Pd2GeSi (Fm-3m, cubic)
functional: MS2
formation energy: -0.2 eV/atom

VIr (Pm-3m, cubic)
functional: DFT (PBEsol)
formation energy: -0.2 eV/atom

Pb3Zn2SeSTe3 (Cm)
functional: WC
remark: doubtful: it includes the strain energy of another functional's geometry
formation energy: -0.3 eV/atom

Ti2VCu (P42/mmc)
functional: r²SCAN+D3(BJ)
formation energy: 0.0 eV/atom

Al2NP (Pmn2_1, orthorhombic)
functional: vdW-DF2
remark: doubtful: it includes the strain energy of another functional's geometry
formation energy: -1.0 eV/atom

La4Sc (R-3m, rhombohedral)
functional: DFT (r2SCAN)
formation energy: 0.0 eV/atom

TiNb2Pt (P4_2/mmc, tetragonal)
functional: DFT (r2SCAN)
formation energy: -0.6 eV/atom

PtNiTe4 (C2/m, monoclinic)
functional: rVV10
formation energy: -0.3 eV/atom

C4BiSbO6 (Cm, monoclinic)
functional: MACE-MPA-0+D3(BJ) (machine-learned potential)
formation energy: -1.0 eV/atom

Al5P3AsSb (R3m)
functional: PET-OMat-S (machine-learned potential)
formation energy: -0.5 eV/atom

CaHfNb2B8 (Immm, orthorhombic)
functional: BEEF-vdW
formation energy: -0.7 eV/atom

Cu5Al (F-43m, cubic)
functional: MACE-MPA-0 (machine-learned potential)
formation energy: 0.0 eV/atom